Calculations on the (20-1) facet of ordered Sb2Te2.5Se0.5 (space group Cm) with r2SCAN+rVV10 yield a surface energy of 0.3 J/m2. Calculations on the (100) surface of Sc3CdN (space group Pm-3m) with r²SCAN yield a surface energy of 1.5 J/m2. Calculations on the (101) surface of Fe4Ni5 (space group P4/mmm) with r²SCAN yield a surface energy of 2.7 J/m2. With r²SCAN, we obtain for the (110) facet of Zr4TaAl3 (space group I4/mcm) a surface energy of 1.9 J/m2. Calculations on the (001) surface of HfPd4In3 (space group I4/mmm) with r²SCAN yield a surface energy of 1.4 J/m2. With r²SCAN, we obtain for the (011) facet of ordered Ca5Ge2.25Si0.75O11 (space group P1) a surface energy of 0.9 J/m2. With r²SCAN, we obtain for the (110) facet of orthorhombic zinc silicon nitride a surface energy of 2.1 J/m2. Calculations on the (001) surface of Mg2Pt2Ga (space group Immm) with r²SCAN yield a surface energy of 0.9 J/m2. Calculations on the (100) facet of Mg2In5 (space group C2/c) with r²SCAN yield a surface energy of 0.4 J/m2. With r²SCAN, we obtain for the (21-34) surface of Mg3TeO6 (space group R-3) a surface energy of 1.5 J/m2. With r²SCAN, we obtain for the (101) surface of Ba3Ta5O15 (space group P4/mbm) a surface energy of 1.1 J/m2. With r2SCAN+rVV10, we obtain for the (101) facet of In2BiP (space group I-42d) a surface energy of 0.7 J/m2. Calculations on the (100) facet of Na2Zn2O3 (space group P43212) with r²SCAN yield a surface energy of 0.8 J/m2. Calculations on the (121) facet of Ga3Mo(NO2)4(NO3)16 (space group P1) with r2SCAN+rVV10 (remark: perhaps lowered by a distortion) yield a surface energy of 0.2 J/m2. With r2SCAN+U, we obtain for the (20-1) facet of AlWO4 (space group C2/m) a surface energy of 1.0 J/m2. With r²SCAN, we obtain for the (02-21) facet of Ca3Ag2Al7 (space group R-3m) a surface energy of 1.0 J/m2.